Mo3Cr3Ga2 (R32) by DFT-PBEsol → volume 13 Å3/atom
Sn2Ge3Si7 (#8), +3% uniaxial strain along [001] by PET-MAD-S 1.6 (machine-learned potential) → volume 23 Å3/atom